Simulation summary

Crystal & Space group & Method & Remark & top zone-centre optical mode [1/cm] \\
\hline
VZrCN & P4/nmm & MACE-MPA-0 (machine-learned potential) & without LO-TO splitting & 643 \\